Computed values

Heusler LiAg2Sn (Fm-3m)
functional: r2SCAN
shear modulus: 20 GPa
Young's modulus: 55 GPa

rhombohedral Bi2CdTe4 (R-3m)
functional: r²SCAN+rVV10
net magnetic moment: 0.00 μB per atom

InGa4AlN6 (Pmm2)
functional: r2SCAN
shear modulus: 101 GPa
Young's modulus: 257 GPa

orthorhombic ordered In0.5Al0.5N (Pna21)
functional: r2SCAN
density: 5.54 g/cm³
energy above competing phases: 14 meV/atom
cohesive energy: 4.74 eV/atom

BeCN2 (Cmc21)
functional: r2SCAN
density: 2.70 g/cm³
energy above competing phases: -82 meV/atom
cohesive energy: 5.84 eV/atom

tetragonal LiMgCdInTe4 (I-4)
functional: r²SCAN with the gap of HSE06, with independent particles
film's extinction coefficient k at 248 nm: 1.47
film's refractive index n at 248 nm: 2.83

rhombohedral BaSr3Zn4Sn19 (R3c)
functional: Boltzmann equation in r²SCAN+rVV10
share of the lattice thermal conductivity that is tunnelling between modes in r2SCAN with dispersion forces at 300 K: 28 %
ratio of the best direction's lattice thermal conductivity to the worst's at 300 K by the Boltzmann equation in r2SCAN: 1.24
lattice thermal conductivity in its worst direction at 300 K by the Boltzmann equation in r2SCAN: 0.50 W/(m K)
mean width of the phonons, as a share of their frequency, in r2SCAN with dispersion forces at 300 K: 2.5 %
mean lattice thermal conductivity at 300 K by the Boltzmann equation in r2SCAN: 0.54 W/(m K)

cubic CsGaGe28P4 (F-43m), temperature: 300, bands: hse06, carriers: electrons, doping: 19
functional: perturbation theory (r²SCAN)
electronic permittivity, as AMSET was given it: 12.2

hexagonal PrAu2Al3 (P6/mmm)
functional: r2SCAN
resistivity at 300 K: 14.4 μΩ cm

YB2C4 (Cmmm), spin-orbit: if heavy
functional: phonons alone in r²SCAN, at 300 K
phonon-limited resistivity at 300 K: 13.22 μΩ cm
mean free path of electrons at 300 K in r2SCAN, with any correction for spin-orbit coupling: 16.2 nm

monoclinic vanadium oxysulfate (C2)
functional: r²SCAN+U
density: 3.45 g/cm³
energy above competing phases: 22 meV/atom
experiment: VO(SO4) (α, P4/n): density = 3.36 g/cm³ (powder, X-ray density)

monoclinic Mn3Ni2Zn(11-2) slab (C2/m)
functional: r2SCAN
work function: 4.61 eV

monoclinic CsInAs4 (C2), temperature: 600, bands: hse06, carriers: electrons, doping: 19
functional: AMSET without the carriers' screening of phonons (r²SCAN's bands fitted to HSE06's, with spin-orbit coupling)
Seebeck coefficient with 10¹⁹ electrons per cm³ at 600 K by AMSET: -350 μV/K
peak power factor with electrons at 600 K by AMSET: 14.1 μW/(cm K²)
peak power factor with electrons at 600 K by AMSET along the best axis: 16.3 μW/(cm K²)
ratio of the best axis's peak power factor with electrons at 600 K by AMSET to the worst axis's at that doping: 1.5
peak figure of merit with electrons at 600 K for an assumed lattice: 0.48

CuVF6 (P-1)
functional: r2SCAN
formation energy: -2.66 eV per atom

AuSi2AsP2 (Cmc21)
functional: HSEsol
electronic permittivity: 13.81
lowest optical vibration at Γ: 48 cm⁻¹
highest vibration at Γ, with the longitudinal shift: 535 cm⁻¹

Cu3TaTe4 (P-43m)
functional: Meep, on r²SCAN with the gap of HSE06
wire-grid extinction ratio at 248 nm: 32.9 dB
wire-grid transmittance at 248 nm: 45 %